r2SCAN with HSE06 band edges run on rhodium on top of cadmium selenide (0001) (remark: this method failed a lab check: a barrier's change between two contacts on one III–V crystal; this method failed a lab check: a barrier's change between two nitrides or other such compounds on Si or Ge) finished: electron barrier = -0.151 eV, hole barrier = 1.57 eV